Within rVV10, triclinic C10HgMn2O10 (P-1, no. 2) (biaxial ε_∥ = +1.5%, (010) plane) is found to have a calculated band gap of 2.55 eV.
rhombohedral Tl3TeO3F3 (R3, no. 146) was studied in DFT-HSE06, where its calculated band gap equals 4.19 eV.
tetragonal ordered Ta0.625Nb0.375 (P4/mmm, no. 123) (biaxial ε_∥ = +0.75%, (001) plane) was studied in DFT-r2SCAN, where its calculated band gap equals 0.00 eV.
Within DFT-PBEsol, BaCu2O2 (I41/amd) (+2% uniaxial strain along [100], other dimensions held) is found to have a calculated band gap of 1.28 eV.